Computed values

## wurtzite AlN in P63mc, Be on Al's site next to Zn on Al's site, charge -1, spin 1/2, about Cs symmetry, nucleus: N with 1 Be at 1.84 Å and 3 Al at 1.87 Å, 2.78 Å from the atom with the most spin
r2SCAN on HSE06 geometries results
remark: in a test radical the isotropic part was over 25% off the all-electron value
¹⁴N isotropic hyperfine coupling constant: 12.4 MHz
dipolar hyperfine coupling T of ¹⁴N (A∥ = A_iso + 2T): 5.15 MHz

## freestanding (001)-oriented antipolar Pbca ZrO₂ thin film with a thickness of 6 cation layers, indexed on a 10.1 × 5.3 × 5.1 Å cell, bare, doped with 2 N for O and 1 O vacancy per 53 Å² cell, dopants in the second cation layer
LDA on r2SCAN+rVV10 geometries results
remark: the same calculation in r2SCAN+rVV10 missed its lab check; includes a lasting rearrangement of the host; includes a move of the O vacancy to the surface; the doped film is only metastable with the dopants in the middle; includes a rearrangement of a face with the dopants in the middle
dopant segregation energy with respect to the film centre (negative if favourable): -0.481 eV per N

## cubic diamond (carbon), Au on a lattice site, charge +1, spin 1, about C3v symmetry, nucleus: C with 4 C at 1.51 to 1.56 Å and 1 Au at 2.52 Å, 2.52 Å from the atom with the most spin, mean of 3 alike
r2SCAN on HSE06 geometries results
spin density integrated over the atom's Voronoi cell: -0.005 electrons

## reaction Ir(MeCp)* + O* → Ir* + cyclo[C(CH3)CH(O)CHCHCH]* on Ir(100)
optB88-vdW//rev-vdW-DF2 results
remark: the same calculation in rev-vdW-DF2 missed its lab check; the saddle is only one stage's, and another may be higher; DFT didn't follow the whole path
activation barrier with respect to the separately adsorbed reactants: 2.49 eV

## amorphous In-Ga oxide (In:Ga = 1:1), O atom (bonded to 1 In and 2 Ga at 1.86 to 2.15 Å) (the higher in coupling of 2 such), defect-free, quenched sample 6
r2SCAN with semicore states results
remark: such values missed their lab check; a learned potential made the glass
electric quadrupole coupling constant C_Q of the O-17 nucleus: 5.26 MHz

## HfO₂(1̄11) (monoclinic, fluorinated surface, 18.3 F/nm²), ligand transfer F* + SiHCl(CH3)2 → H* + SiFCl(CH3)2, which hands H to a top Hf atom (originally bonded to 5 F and 3 O), 1.31 nm² cell
transition-state theory on RPBE//r2SCAN+rVV10 results
remark: r2SCAN+rVV10 missed its lab check on barriers; the starting site has a lower form; the surface is metastable, as it has a lower form
log10 r (r in s⁻¹ per free site) from the gas phase at 1 Torr, 150 °C: -18.9
log10 r (r in s⁻¹ per free site) from the gas phase at 1 Torr, 250 °C: -15.4
log10 r (r in s⁻¹ per free site) from the gas phase at 1 Torr, 350 °C: -13.0

## Zr(NEtMe)4 adsorbed on bare Pd(111), coverage 0.61 per nm², intact
r2SCAN+rVV10 results
surface preparation energy (distortion to the adsorption geometry): 0.37 eV
deformation energy of the adsorbate: 1.32 eV
interaction energy of the deformed adsorbate and surface: -5.53 eV
E_c^nl contribution to E_ads: -1.60 eV

## a shorted capacitor of tetragonal (P4mm) KNbO3 (001) between V(001) electrodes, 17 cation planes thick, ending in KO, bcc V strained to fit the film, started as one domain, polarity named as it started, planes counted from the interface that the polarization points away from
r2SCAN+rVV10 results
remark: not checked against measurements; the electrode is strained by up to 5.8%; the film split into two opposed domains, so its polarization and field are only means
average Bader charge of the cations in cation plane 7: 0.83 e
average Bader charge of the cations in cation plane 8: 2.82 e
average Bader charge of the cations in cation plane 9: 0.83 e
average Bader charge of the cations in cation plane 10: 2.80 e
average Bader charge of the cations in cation plane 11: 0.83 e
average Bader charge of the cations in cation plane 12: 2.80 e

## zinc-blende GaAs in F-43m, S migration by the interstitial mechanism, path: the lowest for long-range travel, charge 0
PBEsol results
migration energy ΔE_m: 0.70 eV

## amorphous Ga₂O₃, O atom (bonded to 3 Ga; 2.77 Å from the defect) at an O vacancy holding one H (charge +1; as H on metal; the missing O was bonded to 3 Ga; nearest metals Ga at 2.0 Å, Ga at 2.0 Å, Ga at 2.2 Å, Ga at 3.1 Å and Ga at 3.3 Å)
LAK on r2SCAN geometries results
remark: such values missed their lab check; a learned potential made the glass
electric quadrupole coupling constant C_Q of the O-17 nucleus: 5.22 MHz

## near-interfacial O_i defect in an a-Al₂O₃/a-InGaZn₄O₇ stack, 6.7 Å into the amorphous InGaZn4O7 from interface 1, bonded to 2 O at charge +2, bonded to 1 Ga + 1 In + 2 Zn at charge -2
HSE06 results
remark: one site in one model; a metastable level; the glass itself may hold the carrier; this method missed its lab check; includes rebonding
ΔQ = (Σ m_i ΔR_i²)^½ between charge states +2 and +1: 10.0 amu^½ Å

## rock-salt magnesia, F–Ti complex (F_{O}–Ti_{Mg}), charge +1, spin 1, about C4v symmetry
DD-PBE0 on HSE06 geometries results
total spin population on the F atoms: 0.05 electrons
total spin population on the Mg atoms: 0.05 electrons
total spin population on the O atoms: 0.20 electrons
total spin population on the Ti atoms: 1.70 electrons

## a-InGaZnO (In:Ga:Zn = 1:3:6), Ga atom (neighbours O at 1.80, 1.82, 1.85 and 1.90 Å; nearest metal Zn at 3.13 Å; 6.89 Å from the defect) at an O vacancy holding one H (charge 0; as H on metal; the missing O was bonded to 4 Zn; nearest metals Zn at 1.8 Å, Zn at 2.2 Å, Zn at 2.8 Å, Zn at 2.9 Å and In at 3.4 Å)
HSE06 on r2SCAN geometries results
remark: a learned potential made the glass; it may ionize in a larger cell; this form is never the stable one in HSE06
s-channel spin population in the atom's projector augmented-wave sphere: 0.007 electrons
p-projected spin density integrated over the atomic PAW sphere: 0.007 electrons
d-projected spin population within the atomic PAW sphere: 0.001 electrons

## amorphous Si₄₄O₆₆ (SiOₓ, x = 1.5), one triplet O2 molecule, at one cell's bottleneck, in a ring of 7 Si and 5 O atoms, centred 2.14 Å from the nearest atom of the undisturbed glass, closest contact O to O 2.55 Å, at the transition state
r2SCAN+rVV10 results
remark: the glass is a bond-switching model; the search can miss sites where the gas takes an electron or reacts
highest harmonic frequency from the guest-only partial Hessian: 1610 1/cm
harmonic wavenumber ν̃ of the 2nd highest guest mode in a rigid glass matrix: 250 1/cm
3rd highest harmonic vibrational wavenumber of the guest in the rigid glass: 240 1/cm
4th highest harmonic frequency from the guest-only partial Hessian: 170 1/cm
5th highest harmonic frequency from the guest-only partial Hessian: 160 1/cm

## reduced-density amorphous InGaZnO₄ (ρ = 5.53 g cm⁻³), O atom (bonded to 1 In and 2 Ga; 3.09 Å from the defect) (the higher in coupling of 2 such) at an O vacancy with one H 2.7 Å away (charge -1; as H on metal; the missing O was bonded to 1 Ga and 2 Zn; the metals nearest to the vacant site are Ga at 1.4 Å, Zn at 1.8 Å, Ga at 2.9 Å, Zn at 3.4 Å and Ga at 3.7 Å)
HSE06 on r2SCAN geometries results
remark: such values missed their lab check; a learned potential made the glass; metals trap two of the electrons, and in HSE06 such forms are almost never as stable as charge +1
electric quadrupole coupling constant C_Q of the O-17 nucleus: 5.90 MHz

## a-InGaZnO (In:Ga:Zn = 4:1:1), O atom (bonded to 2 In, 1 Ga and 1 Zn; 3.07 Å from the defect) at an O vacancy (charge +2; the missing O was bonded to 3 In; nearest metals In at 2.3 Å, In at 2.4 Å, In at 2.8 Å, In at 3.6 Å and In at 3.6 Å)
HSE06 on r2SCAN geometries results
remark: such values missed their lab check; a learned potential made the glass; includes a lasting rearrangement of the glass
electric quadrupole coupling constant C_Q of the O-17 nucleus: -3.76 MHz

## rutile stannic oxide in P4₂/mnm, interstitial Be (Beᵢ) diffusion, path: the lowest for long-range travel along one line, charge +2
r2SCAN results
remark: not checked against measurements
lowest principal value of the migration dipole tensor, P_saddle − ⟨P_ground⟩ with the ground state averaged over its orientations (positive when it dilates the lattice): -2.7 eV
intermediate principal value of the saddle-point elastic dipole tensor relative to the orientation-averaged ground state (positive = expansive): -0.1 eV
ΔP_max, largest principal elastic dipole of the transition state after subtracting the orientation-averaged ground-state dipole (positive for dilatation of the crystal): 2.9 eV

## clean Si(001)-(2×1) surface, band of the scissor of SnH2 bonded to Ge (one mode per cell) at the reacting site after the step SnH4(g) → SnH3* + H* (at neighbouring atoms of two dimers in one row (bare Si and bare Ge)), 2.4 nm² cell
PBEsol results
remark: not checked against measurements; the product may have lower forms
integrated IR absorption intensity per cell, polarised along the surface normal: 55 km/mol

## ordered Hf₀.₅Zr₀.₅O₂ in Pc, N–Sr complex (N_{O}–Sr_{Hf}), polar orthorhombic phase, Hf and Zr in alternate (001) planes, charge +2, spin 1/2, on the O site with 2 Hf and 1 Zr at a mean 2.11 Å, about C1 symmetry, nucleus: O with 1 N at 1.35 Å, 2 Hf at 2.35 Å and 2 Zr at 2.48 to 2.51 Å, 1.35 Å from the atom with the most spin
DD-PBE0 on HSE06 geometries results
isotropic hyperfine parameter a for ¹⁷O: -16.8 MHz
¹⁷O dipolar hyperfine coupling T (A∥ = a_iso + 2T): -30.6 MHz
quadrupolar coupling constant χ of oxygen-17: -11.6 MHz
spin density integrated over the atom's Voronoi cell: 0.165 electrons

## the product complex of the gas-phase ligand exchange MoBr4 + AlI3 → MoBr3I + AlBrI2, triplet
r2SCAN-D4//ωB97X-D3(BJ) results
remark: not checked against measurements
enthalpy relative to the separated reactants at 298 K: -68.3 kJ/mol

## densified vitreous SiO₂, reaction Si-O + H2 → Si-H + H-O of one molecule with one Si-O bond, at one 1.65 Å bond picked for a low transition state, with the attacked Si bonded to 4 O, and the leaving O to 2 Si at an angle of 123° to the bond
r2SCAN+rVV10 results
remark: not checked against measurements; the glass is a bond-switching model
energy of the pre-reaction complex relative to the gas-phase molecule and the bare glass: 0.04 eV

## CF4 adsorbed on bare Ti(0001), coverage 0.84 per nm², intact
r2SCAN+rVV10 results
remark: the program warned about an electronic state; the slab's magnetism is unchecked; the slab's magnetism is probably much exaggerated
surface preparation energy (distortion to the adsorption geometry): 0.00 eV
deformation energy of the adsorbate: 0.00 eV
interaction energy of the deformed adsorbate and surface: -0.16 eV
E_c^nl contribution to E_ads: -0.13 eV
ΔZPVE upon adsorption: 0.01 eV
highest adsorbate harmonic frequency: 1242 1/cm

## SiH₂Cl₂* → SiH₂Cl* + Cl* on Ni/Si-terminated NiSi(111) with 1.9 EtCp/nm² preadsorbed, 1.54 nm² cell
rev-vdW-DF2 results
remark: this method missed its lab check on clean surfaces' barriers; only an estimate, as no saddle converged
reverse barrier height, E_b,rev, from products at infinite separation on the surface: 1.43 eV

## surface reaction cyclo[C(CH₂CH₃)CH₂CH₂CH₂CH](ads) → cyclo[C(CH₂CH₃)CH₂CH₂CHCH](ads) + H(ads) on Rh(100)
optB88-vdW//rev-vdW-DF2 results
remark: the same calculation in rev-vdW-DF2 missed its lab check
E_a from the adsorbed reactant: 0.34 eV
transition-state level on the energy profile, with the gas-phase reactant as zero: -1.28 eV